Compound, System, Method, Remark, Energy of substitutional Sn above the most favourable Sn configuration there [eV], "Relative energy of the substitutional Sn–vacancy pair on Cu sites, referenced to the most stable Sn state there [eV]"
Sn diffusion along the coincidence interface of Cu(111) with N-terminated TiN(111), "matched at 4:3 surface cells, rotated by 30°, TiN strained by -2.4% and -2.4%", DFT-r2SCAN, this method missed its lab check; an idealized interface, 0.12, 0.00
interfacial diffusion of Sn at the Cu(111)/Ti(0001) coincidence interface, "matched at 4:3 surface cells, rotated by 30°, Ti strained by -0.6% and -0.6%", DFT-r2SCAN, this method missed its lab check; an idealized interface, 0.00, 0.22
Sn diffusion along the coincidence interface of Cu(111) with Ta-terminated trigonal Ta2N(0001), "matched at 13:9 surface cells, rotated by 13.9°, Ta2N strained by -1.2% and -1.2%", DFT-r2SCAN, this method missed its lab check; an idealized interface, 0.00, 0.18